Calculated properties

TiNiGeSi (Pmn21) was studied in RPBE (remark: doubtful: it includes the strain energy of another functional's geometry), where its energy of formation equals -0.36 eV per atom.
The point defect Ga_Sb[0] (next to 2 Ga and 2 In) in AlGa2In5Sb8 (Amm2) (32-atom host supercell, chemical potentials taken from the elemental phases) was studied in GGA-PBE, where its defect formation energy equals 1.16 eV.
Within GGA-PBE, the (100) facet of In2O3 (Pbcn) (4.0 Å thin film) (remark: doubtful: it includes the strain energy of another functional's geometry) is found to have a surface energy of 1.08 J/m².
Within GGA-PBEsol, the point defect S_Se in La2O2Se (P-3m1) (1 out of 6) is found to have a substitution energy of -0.34 eV.
Li substituting for Zn (site 1 of 3) in MgZnO2 (Pm) (1 in 6) was studied in GGA-PBE, where its net spin moment of the cell equals 0.998 μB and its largest spin moment on one atom equals 0.135 μB.
In3NPAs (Cm) was studied in GGA-PBE, where its bulk modulus equals 67 GPa.
The (010) surface of LiNb2O5 (Pmmn) (12.1 Å film) was studied in GGA-PBEsol, where its mean distance to the nearest neighbour equals 1.903 Å, its distance between the film's outermost nuclei equals 10.71 Å and its shortest distance between two atoms equals 1.834 Å.
Within optB88-vdW, ordered W0.5Mo0.5N (Pmc2_1) is found to have a density of states within about 0.4 eV of the Fermi level of 0.389 states/eV per atom.
Within DFT-LDA, the point defect Vac_N[0] (site 5 of 6) in Ga5InN6 (P3m1) (36-atom simulation cell) is found to have a calculated widest gap near the Fermi level of 0.994 eV and a calculated gap between filled and empty levels of 0.000 eV.
Within WC, the (11-20) facet of PtTe (R-3m) (7.9 Å thin film) (remark: doubtful: it includes the strain energy of another functional's geometry) is found to have a surface energy of 0.97 J/m².
Ga2Ag2Se3S (C2) was studied in GGA-PBEsol, where its mean distance from S to its 4 nearest neighbours equals 2.389 Å and its mean distance from Se to its 4 nearest neighbours equals 2.519 Å.
The (10-10) surface of CoCu (P63/mmc) (8.6 Å film) was studied in GGA-PBEsol, where its work function equals 4.28 eV.